Calculated properties

Crystal	Symmetry	Functional	Energy of mixing from NaAlPb2O6 and NaAlHf2O6 in the R3 structure [meV/atom]
NaAlHfPbO6	R3	DFT (LDA)	8.697